Calculated properties

crystal & space group & case & theory & remark & result \\
\hline
Y$_{2}$MgNi$_{16}$ & R3m, rhombohedral & (11$\bar{2}$0)-oriented surface & DFT (r2SCAN) & - & surface energy σ 2.0 J m⁻² \\
P-3m1 NiTe2(0001) on Cccm SrGa2Te4(010) & - & - & r2SCAN+rVV10 & - & minimum atom–atom distance between film and substrate 3.26 Å; interface dipole (ID) 0.804 eV \\
Hf (10$\bar{1}$1) (P6$_{3}$/mmc) deposited on La$_{2}$O$_{3}$ (110) (Ia$\bar{3}$) & - & - & r2SCAN+rVV10 with HSE06 band edges & this method failed a lab check: a barrier's change between two metals on one substrate & n-type Schottky barrier 0.643 eV; p-type Schottky barrier 4.27 eV \\
MgZn$_{2}$S$_{3}$ & Cmc2$_{1}$, orthorhombic & - & r2SCAN+rVV10, without spin-orbit coupling, averaged at 300 K, over all directions & - & average hole effective mass 1.41 m₀ \\
AgGaS$_{2}$ (101) (I$\bar{4}$2d)/PbZrO$_{3}$ (001) (Pbam) & - & - & r2SCAN+rVV10 & - & work of separation per unit area 1.14 J m⁻²; minimum atom–atom distance between film and substrate 1.87 Å; interface dipole (ID) 1.90 eV \\
double perovskite strontium yttrium niobate & - & (10$\bar{1}$)-oriented surface & DFT (r2SCAN) & - & surface energy σ 1.2 J m⁻² \\
WN (10$\bar{1}$2) (P$\bar{6}$m2)/LaRh (010) (Cmcm) & - & - & r2SCAN+rVV10 & - & work of separation per unit area 3.09 J m⁻²; minimum atom–atom distance between film and substrate 2.61 Å; CPD 1.52 eV \\
Si$_{1-x}$Ge$_{x}$ (x = 0.90625)–Si$_{1-x}$Ge$_{x}$ (x = 0.96875) heterointerface, (001) orientation, at the in-plane lattice constant of Si & - & - & HSE06 with spin–orbit coupling & - & conduction-band edge of Si$_{0.03125}$Ge$_{0.96875}$ above that of Si$_{0.09375}$Ge$_{0.90625}$ 0.0343 eV; valence-band edge of Si$_{0.09375}$Ge$_{0.90625}$ above that of Si$_{0.03125}$Ge$_{0.96875}$ -0.0646 eV; theoretical bandgap of Si$_{0.09375}$Ge$_{0.90625}$ 0.513 eV; theoretical bandgap of Si$_{0.03125}$Ge$_{0.96875}$ 0.483 eV \\
interface between Ru (0001) and tetragonal zirconia-structured ZrO$_{2}$ (001) & - & - & r2SCAN+rVV10 & - & interface spacing 1.79 Å \\
ZrNb$_{7}$ & R$\bar{3}$m, rhombohedral & - & DFT (r2SCAN) & - & V/N 19 A^3/atom \\
P63mc AlN(10-10) on P2/c MgWO4(010) & - & - & r2SCAN+rVV10 & - & work of separation per unit area 1.95 J m⁻²; minimum atom–atom distance between film and substrate 1.89 Å; interface dipole (ID) 1.26 eV \\
Sc$_{2}$OSe$_{2}$ & C2/m, monoclinic & - & DFT (r2SCAN) & - & r2SCAN work of adhesion to Ag(001) 0.52 J m⁻²; interfacial energy with Ag(001) (r2SCAN) 1.14 J m⁻²; wetting ratio W$_{ad}$/2γ with Ag(001) (r²SCAN) 0.26 \\
BaTiO$_{3}$ (110) (P4mm)/RbGeI$_{3}$ (110) (Pm$\bar{3}$m) & - & - & r2SCAN+rVV10 & - & work of separation per unit area 0.346 J m⁻²; minimum atom–atom distance between film and substrate 2.92 Å; interface dipole (ID) -0.0225 eV \\
TlIn$_{5}$S$_{6}$ & P2$_{1}$/m, monoclinic & - & derived from HSE06 and from an estimate of the branch point (r2SCAN) & - & shifted branch-point energy relative to the valence band maximum 0.704 eV \\
LaSb (100) (Fm$\bar{3}$m)/BaS (100) (Fm$\bar{3}$m), lattice match 2 & - & - & r2SCAN+rVV10 & this method failed a lab check: work of separation & work of separation per unit area 0.424 J m⁻² \\
La on a Ge (110) substrate & - & - & r2SCAN with HSE06 band edges & - & n-type Schottky barrier 0.662 eV; p-type Schottky barrier -0.00895 eV \\